Crystal  Space group  Case  Theory  Result
InAg₄Au  P3m1, #156  -  PET-OMat-S (machine-learned potential)  Hill shear modulus 22.80 GPa; modulus of elasticity (Hill average) 62.43 GPa; elastic tensor component C11 101.6 GPa; elastic tensor component C12 67.58 GPa; elastic tensor component C13 62.59 GPa; elastic tensor component C33 128.5 GPa
sodium peroxide(112̄0) surface  P6₃/mmc, #194  5.5-Å-thick slab  HISS  calculated direct band gap 3.676 eV